DFT results

Calculations on Ni₃Rh₃Ir₂ (C2/m, #12) with DFT (r2SCAN) yield a fractional change in magnetic moment per fractional change in volume of 3.74 and a bulk modulus under hydrostatic loading of 264 GPa.
Calculations on Sr₂Fe₂Si₂C (C2/m, #12) with DFT (r2SCAN) yield a fractional change in magnetic moment per fractional change in volume of 3.64 and a bulk modulus under hydrostatic loading of 52.0 GPa.